ZnRuCa (C2/m), point defect Mg_Ca, 1 of 12 replaced by r2SCAN → cell length a 9.217 Å, b-axis length 5.428 Å, unit-cell parameter c 5.135 Å, mean dopant–neighbour distance over the 16 closest atoms 3.119 Å, per-atom volume change ΔV/V0 -1.018 %
Cu2Ag5 (100) (C2/m), film thickness 14.2 Å by r2SCAN → workfunction 4.3 eV
Ir5Ta (010) (Cmmm), film thickness 17.4 Å by PBEsol → workfunction 5.1 eV
In6Pt (P4/mmm), point defect V_In[0] (site 1 of 3), 28-atom host supercell, Pt-rich regime by PBEsol → formation energy E_f 0.0 eV
CoLaPO, (100) surface slab, approximately 10 Å thick by PBEsol → cell length a 3.896 Å, b-axis length 8.336 Å, mean nearest-neighbor separation 2.200 Å, thickness d from the bottommost to the topmost atom 8.187 Å
FePd2O6, Ni substituting for Pd in a sheet, 1 in 8 by HSE06 (remark: doubtful: it includes the strain energy of another functional's geometry) → substitution energy -2.0 eV
Sn2MoNbS8 (Pmm2), point defect Ti_Sn (site 2 of 2), 1 of 4 replaced by BEEF-vdW → near-Fermi-level density of states (DOS, window half-width ≈ 0.4 eV) 0.509 states/eV per atom
Y2CrAgC (P4/mmm), Mg substituting for Ag, 1 in 6 by r2SCAN → cell length a 5.035 Å, unit-cell parameter c 3.901 Å, mean dopant–neighbour distance over the 22 closest atoms 3.652 Å, per-atom volume change ΔV/V0 0.809 %
GeSi11 (R3), point defect H_i[0], cell size N_atoms = 48 by r²SCAN+rVV10 (remark: doubtful: the moment doesn't fit the electron count, so bands are partly filled on this k-mesh) → net magnetic moment of the simulation cell (spin only) 0.592 μB, max. atomic spin moment ms 0.030 μB
Cd2BaK2Te4 (P-1), point defect Hg_Cd, 1 of 6 replaced by r2SCAN → cell length a 4.688 Å, b-axis length 8.938 Å, unit-cell parameter c 9.319 Å, mean dopant–neighbour distance over the 4 closest atoms 2.935 Å, per-atom volume change ΔV/V0 -0.672 %
Cu5Si2S7 (C2) by PBEsol (remark: doubtful: it relaxed to a cell whose proportions differ from the given one's by over 8%) → near-Fermi-level density of states (DOS, window half-width ≈ 0.4 eV) 0.406 states/eV per atom
PdRu6Nb5 (010) (Immm), film thickness 10.1 Å by PBEsol → specific surface energy 2.6 J/m²
Ga2ZnTi5 (100) (I4/mmm), film thickness 4.0 Å by HISS → computed E_gap 0.0 eV
NaCsPH (P3m1) by r²SCANh → computed E_gap 2.0 eV
YPtSi (Pnma), Lu substituting for Y, 1 in 8 by HSE06 → substitution energy 0.1 eV
ScRa2SbO6 (Fm-3m), point defect Mg_Sc, 1 of 4 replaced by PBEsol (remark: doubtful) → net magnetic moment of the simulation cell (spin only) 0.293 μB, max. atomic spin moment ms 0.023 μB
CaBaLi2P2 (P-3m1), point defect V_Ca[0], cell size N_atoms = 54 by HSE06 → computed widest band gap in the vicinity of the Fermi level 1.460 eV, computed occupied-unoccupied gap 0.000 eV
Ni2PdPt (R-3m) by r2SCAN → single-crystal elastic constant C12 145.7 GPa, single-crystal elastic constant C13 123.0 GPa, single-crystal elastic constant C33 341.3 GPa, single-crystal elastic constant C44 84.39 GPa, max. atomic spin moment ms 1.016 μB, Poisson's ratio (Hill) 0.304
FeBaP (P4/nmm), point defect V_Ba[0], cell size N_atoms = 24 by TM → near-Fermi-level density of states (DOS, window half-width ≈ 0.4 eV) 0.824 states/eV per atom
FeCoPt (Imm2) by r2SCAN → total magnetic moment per atom 1.7 μB per atom
FeKS3 (R-3m) by PBEsol → B0 34 GPa
ordered PbSe0.75Te0.25 (Cmmm), point defect S_Te, 1 of 4 replaced by r2SCAN → computed widest band gap in the vicinity of the Fermi level 0.576 eV, computed occupied-unoccupied gap 0.576 eV
YNiCuSi2 (I-4m2), (100) surface, 11.8 Å film by LDA → near-Fermi-level density of states (DOS, window half-width ≈ 0.2 eV) 0.535 states/eV per atom
PtIrMg4Si2 (11-20) (P-6m2), film thickness 4.2 Å by LDA → near-Fermi-level density of states (DOS, window half-width ≈ 0.2 eV) 0.538 states/eV per atom
HfSc5N6 (C2/m) by r2SCAN → atomic volume 11 Å^3/atom
Ga9CdZn2La3 (F222) by BEEF-vdW → near-Fermi-level density of states (DOS, window half-width ≈ 0.4 eV) 0.379 states/eV per atom, energy of mixing ΔE_mix (reference states: LaZnGa3 and LaCdGa3, both in space group I-4m2) 0.810 meV per atom
HfTaFe4 (F-43m), Nb substituting for Ta, 12.5% Nb by r²SCAN+rVV10 → near-Fermi-level density of states (DOS, window half-width ≈ 0.4 eV) 0.704 states/eV per atom, near-EF spin polarization 1.90 %, net magnetic moment of the simulation cell (spin only) 59.1 μB, max. atomic spin moment ms 2.381 μB
Pb4RbCs3Br12 (Im-3m) by PET-OMAD-S (machine-learned potential) (remark: doubtful: the cell and its end members may not have kept one structure) → energy of mixing ΔE_mix (reference states: CsPbBr3 and RbPbBr3, both in space group Pm-3m) -0.027 meV per atom
TaTlRa2O6 (110) (Fm-3m), film thickness 6.0 Å by r2SCAN → CBM depth below vacuum 4.9 eV
InCu2BaS4 (I-42m), point defect Al_In, 1 of 4 replaced by BEEF-vdW (remark: doubtful: it includes the strain energy of another functional's geometry) → substitution energy -1.5 eV
Cu3Ag2Pt (R3m) by EAM (force field) → single-crystal elastic constant C44 31.91 GPa, Poisson's ratio (Hill) 0.368, polycrystalline longitudinal sound velocity 3.984 km/s, polycrystalline transverse sound velocity 1.821 km/s, Debye characteristic temperature from elastic data 252.4 K
Sn3In5 (P4/mmm) by vdW-DF (remark: doubtful: it includes the strain energy of another functional's geometry) → ΔHf 0.1 eV per atom